Calculated properties

r2SCAN meta-GGA predicts that Tl$_{2}$U$_{3}$HfO$_{12}$ [R-3m] has a Hf quadrupolar coupling constant C$_{Q}$ (absolute value) of 114 MHz and a highest Hf NQR frequency of 24.5 MHz.
r2SCAN meta-GGA gives β-RbCuC$_{2}$ a Cu quadrupolar coupling constant C$_{Q}$ (absolute value) of 99.4 MHz, a highest Cu NQR frequency of 49.7 MHz, a V$_{zz}$(C) of -5.08 ×10²¹ V/m² and an EFG asymmetry (C) of 0.00.
r²SCAN+rVV10 gives ScHBrCl [P63mc] a H quadrupolar coupling constant C$_{Q}$ (absolute value) of 0.039 MHz, a highest H NQR frequency of 0.029 MHz, a V$_{zz}$(Br) of 7.09 ×10²¹ V/m², an EFG asymmetry (Br) of 0.00, a Br quadrupolar coupling constant C$_{Q}$ (absolute value) of 52.9 MHz and a highest Br NQR frequency of 26.5 MHz.
r2SCAN meta-GGA predicts that Ni$_{2}$Cu$_{2}$Zn [C2/m] has a Cu quadrupolar coupling constant C$_{Q}$ (absolute value) of 5.00 MHz, a highest Cu NQR frequency of 2.78 MHz, a V$_{zz}$(Zn) of 1.43 ×10²¹ V/m², an EFG asymmetry (Zn) of 0.78, a Zn quadrupolar coupling constant C$_{Q}$ (absolute value) of 4.22 MHz and a highest Zn NQR frequency of 1.16 MHz.